Simulation summary

F/NH-terminated a-Si3N4 (4.3 F/nm², 4.3 NH/nm²), etch step H(g) → H (on the site's neighbour N), with the surface's Si-N parted (the first reaction of H• near the Si-N back bond of (*N)2SiF2; once the site has reacted with 1 HF), near the site: one N that starts bonded to Si at 1.72, Si at 1.74 and Si at 1.77 Å, 1.16 nm² cell by HSE06-D3(BJ)//r2SCAN+rVV10 (remark: one patch of a glass that a learned potential made; one site of one small amorphous model; the surface is metastable, as it has a lower form) => theoretical pre-reaction bandgap of the thin slab with surface states 5.05 eV, highest occupied level of the slab relative to the vacuum level before reaction -6.97 eV, slab LUMO energy vs. vacuum before the reaction step -1.92 eV, theoretical E_gap (thin slab, incl. surface states, TS) 2.06 eV
hydrogen-occupied oxygen vacancy (one H) in a-In-Mg-Zn-O, metal atomic ratio In:Mg:Zn = 3:1:2, q = 0, d(H–Zn) = 1.81 Å, d(H–In) = 1.86 Å, d_min(H···O) = 2.74 Å by r²SCAN (remark: a learned potential made the glass) => q_Bader(H) -0.46 e
wurtzite AlN (P63mc), Zn on Al's site next to Zr on Al's site, charge +1, spin 1/2, about Cs symmetry, nucleus: Zn with 4 N at 1.96 to 2.18 Å, part of the defect, 2.18 Å from the atom with the most spin by PBEsol on HSE06 geometries => ⁶⁷Zn quadrupolar coupling constant CQ 41.2 MHz, N↑ − N↓ in the atom's Voronoi cell 0.060 electrons
the gas-phase dissociative ionization e⁻ + Pt(CO)3(CNMe) → Pt(CO)3⁺ + CNMe + 2 e⁻, CNMe: methyl isocyanide by r2SCAN-D4//ωB97X-D3(BJ) (remark: not checked against measurements) => thermochemical threshold at 0 K 9.73 eV
reactant complex (RC) for the ligand-exchange reaction MoO2(CH3)Cl + Al(CH3)3 → MoO2(CH3)2 + Al(CH3)2Cl in the gas phase, in the singlet electronic state by ωB97X-D3(BJ) => length of the Mo–Cl bond that is cleaved in the reaction 2.36 Å, Mayer bond order of the Mo–Cl bond broken in the reaction 0.98, length of the Al–C bond that is cleaved in the reaction 2.35 Å, Mayer bond order of the Al–C bond broken in the reaction 0.26, r(Mo–C) for the bond made in the reaction 2.24 Å, Mayer bond order of the Mo–C bond formed in the reaction 0.92
β-Ga2O3 (C2/m), F on O's site next to Ti on Ga's site, charge +1, spin 1/2, on the O site with 3 Ga at a mean 1.91 Å and the Ga site with 6 O at a mean 2.00 Å, about C1 symmetry, nucleus: F with 1 Ga at 1.93 Å and 1 Ti at 2.14 Å, part of the defect, 2.14 Å from the atom with the most spin by DD-PBE0 on HSE06 geometries => ¹⁹F isotropic hyperfine interaction A_iso -5.11 MHz, axial component b of the fluorine-19 hyperfine interaction (A∥ = a_iso + 2b) 12.5 MHz, N↑ − N↓ in the atom's Voronoi cell 0.019 electrons
Cl on an outer site of S in free-standing monolayer TiS3 by dielectric-dependent range-separated hybrid r2SCAN (remark: such values missed their lab check) => transition level ε(+/0) measured from the VBM 0.77 eV, transition level ε(+/0) measured down from the CBM 0.74 eV, absolute (+1/0) transition level (vacuum level = 0) -5.26 eV
monoclinic ZrO2, Cl-Ca pair (Cl_O–Ca_Zr), energetically preferred configuration in each charge state by DD-r2SCAN (remark: not checked against measurements) => relaxation volume in charge state -2 with the Fermi level at the valence band maximum 13.6 Å³, relaxation volume in charge state -2 with the Fermi level at the conduction band minimum 13.0 Å³
SiO2 on polar 4H-SiC surfaces, Si atom (bonded to 3 O at 1.61 to 1.65 Å and 1 Si at 2.41 Å; 1.3 Å from the defect's centre; 3.6 Å into the amorphous SiO2 from the interface at the Si face (0001) of 4H-SiC) at an O vacancy (charge 0; 2.7 Å into the amorphous SiO2 from the interface at the Si face (0001) of 4H-SiC) in a stack by PBEsol ΔSCF on HSE06 geometries (remark: atoms' shifts narrowly missed their lab check; one small model of the interface; the frozen core made Si's shifts 12% too large in test molecules; includes this model's interface dipole) => Si 2p binding energy minus its average over interior sites of the 4H-SiC without the defect 1.38 eV, initial-state contribution to the Si 2p core-level shift relative to the mean line position inside defect-free 4H-SiC 0.28 eV, Si 2p final-state shift with respect to the mean line in the interior of pristine 4H-SiC 1.10 eV
WN (Pm-3m, No. 221), B interstitial, B at the most stable site, with 6 W neighbors, α-rhombohedral boron reference by r²SCAN (remark: not checked against measurements) => heat of solution without zero-point correction -0.28 eV
reconstruction of clean monoclinic HfO2(001) in which 2 F were then put in place of O at 2.8 per nm², recoil ejection of HfF2 from the surface, outward-normal kick to the whole HfF2 group incl. shared ligands, 4 Hf-O and 2 F-Hf bonds to the surface, Hf 1.21 Å below the highest atom, 1.06 nm² cell, 0 K, one trajectory, 21.6 eV recoil, departing fragment = kicked atoms plus ligands that stayed on them, minus any that broke away by r2SCAN molecular dynamics => KE_⊥ of the departing fragment at 113.37 fs 4.82 eV, KE_⊥ of the departing fragment at 140.59 fs 3.82 eV, KE_⊥ of the departing fragment at 169.65 fs 2.84 eV, KE_⊥ of the departing fragment at 201.2 fs 2.59 eV
Ti at the coincidence-site interface formed by Cu(111) and wurtzite-type AlN(0001) with Al termination, 1 solute per 0.72 nm², 13:9 surface unit cell match, twist angle 13.9°, AlN strain -2.2% and -2.2% by RPBE (remark: the same calculation in r2SCAN missed its lab check; an idealized interface, with no sites tried inside the AlN; the conductor would break within itself first) => effect of solute on work of separation, per solute atom, Rice-Wang (positive = cohesion-enhancing, negative = embrittling), Cu-side fracture surface carrying the solute 0.10 eV
ZnS(110) (B3 structure) with a partially dissociated H2S layer (1:1 with surface Zn, one-third present as SH + H), band of the symmetric Hf-Cl stretch of Cl bonded to Hf (mixed with the Zn-S stretch of SH bonded to Hf and Zn; one mode per cell) at the reacting site after the step S-H* + HfCl4 → S-HfCl3* + HCl, cell covering 1.2 square nanometres by rev-vdW-DF2 (remark: not checked against measurements; the product may have lower forms) => infrared intensity I⊥ (per cell, field perpendicular to the surface plane) 5.2 km/mol
a-In-Zn-O (cation ratio In:Zn = 2:1), O atom (bonded to 2 In and 1 Zn at 1.87 to 2.09 Å), no defects, quench #6 by r²SCAN (remark: such values missed their lab check; a learned potential made the glass; the sign means little, as η is near 1) => ¹⁷O quadrupole coupling constant (C_Q) -4.01 MHz, asymmetry parameter of the nuclear quadrupole interaction 0.99
amorphous InGaZnO4 surface with 6.9 OH groups per nm², those unreacted O-H bonds that were held in place (4 per cell) around the step O-SiH3* + H2O → O-SiH2(OH)* + H2 (earlier: SiH3(NiPr2) binds at O-H and loses NiPr2 as HNiPr2), cell covering 1.2 square nanometres by finite-field PBEsol (remark: not checked against measurements; one small patch, and a learned potential made the glass; the product may have lower forms; each bond is taken as a local mode) => total integrated IR intensity of their stretching bands after the step (out-of-plane polarization) 79 km/mol
a Si dangling bond (backed by two Ge and one O) near the interface of HfO2/SiO2 on Si0.75Ge0.25(001) strained to Si, 0.4 Å into the Si0.75Ge0.25 from interface 4, the lower (001) face of Si0.75Ge0.25 against SiO2, total charge 0, reaction: Si-F → bare Si + F in a nearby bond by RPBE (remark: one path at one site in one model; the bonds that change differ from those named; not checked against measurements) => ETS − EIS 2.35 eV, activation energy for the reverse reaction, Ea,r 0.39 eV, energy difference between final and initial states, E_f − Ei 1.96 eV